First-principles data

Within DFT-r2SCAN, trigonal K3NaP2O6F2 [P-3m1] is found to have a dE_g/dP of 115 meV/GPa, a theoretical volumetric deformation potential of the energy gap of -4.33 eV, a theoretical dE_g^dir/d ln V of -4.33 eV and a bulk modulus of elasticity of 37.8 GPa.
CuAl(SO4)2Cl·14H2O [P-1] was studied in r²SCAN+rVV10, where its dE_g/dP equals -41.8 meV/GPa, its theoretical volumetric deformation potential of the energy gap equals 1.36 eV, its theoretical dE_g^dir/d ln V equals 1.33 eV and its bulk modulus of elasticity equals 32.7 GPa.
Within DFT-r2SCAN, tetragonal SrCa2PN [P4/mmm] is found to have a dE_g/dP of -15.4 meV/GPa, a theoretical volumetric deformation potential of the energy gap of 0.97 eV, a theoretical dE_g^dir/d ln V of 0.97 eV and a bulk modulus of elasticity of 62.8 GPa.
monoclinic BaLaBS4 [P21/m] was studied in DFT-r2SCAN, where its dE_g/dP equals 27.4 meV/GPa, its theoretical volumetric deformation potential of the energy gap equals -1.19 eV, its theoretical dE_g^dir/d ln V equals -1.22 eV and its bulk modulus of elasticity equals 43.4 GPa.
Sr4LaMn5O13 [Pm] was studied in r²SCAN+U, where its dE_g/dP equals -8.1 meV/GPa, its theoretical volumetric deformation potential of the energy gap equals 1.07 eV, its theoretical dE_g^dir/d ln V equals 0.89 eV, its slope of ln(magnetic moment) vs. ln(volume) equals 0.22 and its bulk modulus of elasticity equals 132 GPa.
Within DFT-r2SCAN, tetragonal AgCu2PS4 [I-42m] is found to have a dE_g/dP of 58.1 meV/GPa, a theoretical volumetric deformation potential of the energy gap of -4.56 eV, a theoretical dE_g^dir/d ln V of -4.47 eV and a bulk modulus of elasticity of 78.5 GPa.
Within DFT-r2SCAN, triclinic Na4MoO2N2 [P-1] is found to have a dE_g/dP of 45.8 meV/GPa, a theoretical volumetric deformation potential of the energy gap of -2.43 eV, a theoretical dE_g^dir/d ln V of -2.57 eV and a bulk modulus of elasticity of 53.2 GPa.
Within r²SCAN+rVV10, monoclinic Sr6TeSe2S3 [C2/m] is found to have a dE_g/dP of -56.1 meV/GPa, a theoretical volumetric deformation potential of the energy gap of 2.68 eV, a theoretical dE_g^dir/d ln V of 2.56 eV and a bulk modulus of elasticity of 47.8 GPa.
Within DFT-r2SCAN, monoclinic CuScSeS [C2/m] is found to have a dE_g/dP of -36.9 meV/GPa, a theoretical volumetric deformation potential of the energy gap of 2.47 eV, a theoretical dE_g^dir/d ln V of 1.78 eV and a bulk modulus of elasticity of 67.1 GPa.
Within DFT-r2SCAN, trigonal yttrium copper indium oxide YCu2InO4 [P-3m1] is found to have a dE_g/dP of 35.4 meV/GPa, a theoretical volumetric deformation potential of the energy gap of -4.48 eV, a theoretical dE_g^dir/d ln V of -5.40 eV and a bulk modulus of elasticity of 127 GPa.
Within DFT-r2SCAN, SrHo2O4 [Pnma] (remark: 4f levels left out) is found to have a dE_g/dP of -4.9 meV/GPa, a theoretical volumetric deformation potential of the energy gap of 0.61 eV, a theoretical dE_g^dir/d ln V of 0.61 eV and a bulk modulus of elasticity of 124 GPa.
Within r²SCAN+U, Sr6InCr(BO3)6 [R-3] is found to have a dE_g/dP of 14.4 meV/GPa, a theoretical volumetric deformation potential of the energy gap of -1.37 eV, a theoretical dE_g^dir/d ln V of -1.31 eV, a slope of ln(magnetic moment) vs. ln(volume) of 0.07 and a bulk modulus of elasticity of 95.1 GPa.
monoclinic Ca4HoO(BO3)3 [Cm] was studied in DFT-r2SCAN (remark: 4f levels left out), where its dE_g/dP equals 52.5 meV/GPa, its theoretical volumetric deformation potential of the energy gap equals -5.83 eV, its theoretical dE_g^dir/d ln V equals -5.83 eV and its bulk modulus of elasticity equals 111 GPa.
Within r²SCAN+U, triclinic zinc nickel oxide ZnNi9O10 [P-1] is found to have a dE_g/dP of 26.9 meV/GPa, a theoretical volumetric deformation potential of the energy gap of -5.66 eV, a slope of ln(magnetic moment) vs. ln(volume) of 0.12 and a bulk modulus of elasticity of 211 GPa.
CsFeF4 [P4/nmm] was studied in r²SCAN+U, where its dE_g/dP equals -15.4 meV/GPa, its theoretical volumetric deformation potential of the energy gap equals 0.69 eV, its theoretical dE_g^dir/d ln V equals 0.69 eV, its slope of ln(magnetic moment) vs. ln(volume) equals 0.01 and its bulk modulus of elasticity equals 45.1 GPa.
triclinic AgMg(CO3)2 [P-1] was studied in DFT-r2SCAN, where its dE_g/dP equals 11.6 meV/GPa, its theoretical volumetric deformation potential of the energy gap equals -0.99 eV, its theoretical dE_g^dir/d ln V equals -0.11 eV, its slope of ln(magnetic moment) vs. ln(volume) equals 0.11 and its bulk modulus of elasticity equals 85.0 GPa.
Within DFT-r2SCAN, AgZr(BO3)2 [C2/c] is found to have a dE_g/dP of -1.7 meV/GPa, a theoretical volumetric deformation potential of the energy gap of 0.22 eV, a theoretical dE_g^dir/d ln V of -0.08 eV, a slope of ln(magnetic moment) vs. ln(volume) of 0.11 and a bulk modulus of elasticity of 130 GPa.
monoclinic TlBr2F [C2/m] was studied in r²SCAN+rVV10, where its dE_g/dP equals -219 meV/GPa, its theoretical volumetric deformation potential of the energy gap equals 2.23 eV, its theoretical dE_g^dir/d ln V equals 1.78 eV and its bulk modulus of elasticity equals 10.2 GPa.
Within DFT-r2SCAN, rhombohedral strontium zirconium niobium oxide Sr3Zr2Nb2O12 [R-3m] is found to have a dE_g/dP of 13.9 meV/GPa, a theoretical volumetric deformation potential of the energy gap of -2.51 eV, a theoretical dE_g^dir/d ln V of -2.51 eV and a bulk modulus of elasticity of 180 GPa.
Within DFT-r2SCAN, orthorhombic calcium gallium arsenide Ca5Ga2As6 [Pbam] is found to have a dE_g/dP of 4.2 meV/GPa, a theoretical volumetric deformation potential of the energy gap of -0.23 eV, a theoretical dE_g^dir/d ln V of -0.15 eV and a bulk modulus of elasticity of 54.2 GPa.
Within r²SCAN+U, monoclinic calcium vanadium oxide CaV4O8 [C2/m] is found to have a dE_g/dP of -27.2 meV/GPa, a theoretical volumetric deformation potential of the energy gap of 2.21 eV, a theoretical dE_g^dir/d ln V of 1.49 eV, a slope of ln(magnetic moment) vs. ln(volume) of 0.03 and a bulk modulus of elasticity of 81.5 GPa.
orthorhombic lead diselenide [Pnnm] was studied in r²SCAN+rVV10, where its dE_g/dP equals -206 meV/GPa, its theoretical volumetric deformation potential of the energy gap equals 7.08 eV, its theoretical dE_g^dir/d ln V equals 1.73 eV and its bulk modulus of elasticity equals 34.3 GPa.
As measured, K2SnCl6 (Fm-3m) has a bulk modulus of 14.3 GPa. vacancy-ordered double perovskite potassium hexachlorostannate [Fm-3m] was studied in r²SCAN+rVV10, where its dE_g/dP equals -77.3 meV/GPa, its theoretical volumetric deformation potential of the energy gap equals 1.53 eV, its theoretical dE_g^dir/d ln V equals 1.53 eV and its bulk modulus of elasticity equals 19.8 GPa.
orthorhombic GdTiO3 was studied in r²SCAN+U, where its dE_g/dP equals -11.3 meV/GPa, its theoretical volumetric deformation potential of the energy gap equals 2.11 eV, its theoretical dE_g^dir/d ln V equals 1.86 eV, its slope of ln(magnetic moment) vs. ln(volume) equals 0.08 and its bulk modulus of elasticity equals 188 GPa.
Within DFT-r2SCAN, orthorhombic manganese aluminum silicide MnAlSi [Pnma] is found to have a dE_g/dP of 2.2 meV/GPa, a theoretical volumetric deformation potential of the energy gap of -0.42 eV, a theoretical dE_g^dir/d ln V of -1.23 eV and a bulk modulus of elasticity of 191 GPa.
rhombohedral magnesium tungsten fluoride MgWF6 [R-3] was studied in r²SCAN+U, where its dE_g/dP equals 11.2 meV/GPa, its theoretical volumetric deformation potential of the energy gap equals -0.19 eV, its theoretical dE_g^dir/d ln V equals 0.06 eV, its slope of ln(magnetic moment) vs. ln(volume) equals 0.00 and its bulk modulus of elasticity equals 17.1 GPa.
Sr4TeS3 [R-3m] was studied in r²SCAN+rVV10, where its dE_g/dP equals -59.9 meV/GPa, its theoretical volumetric deformation potential of the energy gap equals 2.93 eV, its theoretical dE_g^dir/d ln V equals 2.25 eV and its bulk modulus of elasticity equals 48.9 GPa.
cubic thallium tantalum selenide [I-43m] was studied in r²SCAN+rVV10, where its dE_g/dP equals -129 meV/GPa, its theoretical volumetric deformation potential of the energy gap equals 3.34 eV, its theoretical dE_g^dir/d ln V equals 3.34 eV and its bulk modulus of elasticity equals 25.9 GPa.
Within DFT-r2SCAN, cubic sodium gadolinium iron hydride NaGdFeH6 [F-43m] is found to have a dE_g/dP of 12.6 meV/GPa, a theoretical volumetric deformation potential of the energy gap of -0.92 eV, a theoretical dE_g^dir/d ln V of -1.18 eV, a slope of ln(magnetic moment) vs. ln(volume) of 0.04 and a bulk modulus of elasticity of 72.8 GPa.
Within DFT-r2SCAN, tetragonal Sr2Cu2TeSeF2 [P4mm] is found to have a dE_g/dP of 73.2 meV/GPa, a theoretical volumetric deformation potential of the energy gap of -4.45 eV, a theoretical dE_g^dir/d ln V of -4.45 eV and a bulk modulus of elasticity of 60.8 GPa.
monoclinic barium calcium silver sulfide Ba2CaAg2S4 [C2/m] was studied in r²SCAN+rVV10, where its dE_g/dP equals 14.4 meV/GPa, its theoretical volumetric deformation potential of the energy gap equals -0.81 eV, its theoretical dE_g^dir/d ln V equals -0.81 eV and its bulk modulus of elasticity equals 56.7 GPa.
Within r²SCAN+rVV10, orthorhombic Cs2IrOCl5 [Cmcm] is found to have a dE_g/dP of -31.5 meV/GPa, a theoretical volumetric deformation potential of the energy gap of 0.60 eV, a theoretical dE_g^dir/d ln V of 0.60 eV, a slope of ln(magnetic moment) vs. ln(volume) of 0.07 and a bulk modulus of elasticity of 19.0 GPa.